Computed values

Sc5SbSe4 in Immm | r2SCAN | ⟨q_Bader⟩(Sc) 1.58 e | ⟨q_Bader⟩(Sb) -1.69 e | ⟨q_Bader⟩(Se) -1.56 e
MgSb in Pbca | r2SCAN+rVV10 | ⟨q_Bader⟩(Mg) 1.56 e | ⟨q_Bader⟩(Sb) -1.56 e
Zr2W4Zn3C3 in C2/c | r2SCAN | ⟨q_Bader⟩(Zr) 1.61 e | ⟨q_Bader⟩(W) 0.79 e | ⟨q_Bader⟩(Zn) -0.39 e | ⟨q_Bader⟩(C) -1.74 e
La2Fe5C4 in Fmmm | r2SCAN | ⟨q_Bader⟩(La) 1.32 e | ⟨q_Bader⟩(Fe) 0.53 e | ⟨q_Bader⟩(C) -1.33 e